r²SCAN run on BiTl3Te [P2_1/m, monoclinic] finished: density ρ = 8.86 g/cm3, energy relative to competing phases = 24 meV per atom, cohesion energy = 2.36 eV atom⁻¹, density of states at the Fermi level = 0.04 per eV per atom
HSEsol run on Ga2Sr3O6 [R-3, rhombohedral] finished: computed lowest direct bandgap = 4.46 eV, computed band gap in the presence of spin-orbit coupling = 4.44 eV, density ρ = 4.77 g/cm3, energy relative to competing phases = 47 meV per atom
HSE06, on the structure from r2SCAN+U, of the electrons alone, at long wavelengths run on InV3O8 [P1] finished: optical anisotropy Δn = 0.186, refractive index (RI) = 2.227
Boltzmann equation in r2SCAN+rVV10 run on SrWN3 [P21/c], temperature: 300, grain: 20 finished: mean κ_lat at room temperature obtained by solving the phonon Boltzmann equation with r2SCAN force constants = 4.08 W m-1 K-1, lattice contribution to the thermal conductivity along the least conducting axis at room temperature, calculated by solving the BTE with the r²SCAN functional = 3.36 W m-1 K-1, ratio of κL in the most conductive direction to that in the least conductive at room temperature (Boltzmann transport, r²SCAN) = 1.49, r2SCAN Boltzmann-equation mean phonon linewidth relative to frequency at room temperature = 1.99 %, Wigner coherence term as a fraction of the total lattice thermal conductivity at room temperature (r2SCAN, Boltzmann transport) = 6.05 %, direction-averaged lattice thermal conductivity κL for 20 nm grains at room temperature from dispersion-corrected r2SCAN = 2.14 W m-1 K-1
r2SCAN+rVV10 with the gap of HSE06, with independent particles run on Al4CdSb4S [Cm, monoclinic] finished: imaginary refractive index k of the film at 633 nm = 0.01, film refractive index at 633 nm = 3.46
r²SCAN run on NiMgP [Pnma, orthorhombic] finished: net magnetization = 0.0 μB per atom
r²SCAN run on In2ZnAg2S5 [C222_1, orthorhombic], (501) facet finished: γ_surf = 0.5 J m⁻²
r²SCAN run on Co2V4N [Fd-3m, cubic] finished: B0 = 240 GPa